Within r2SCAN, a neutral manganese-on-silver antisite defect (Mn_{Ag}) in AgMn2Pd9 in No. 123 (48-atom cell, μi = μi(pure element)) is found to have a ΔEf of -1.21 eV.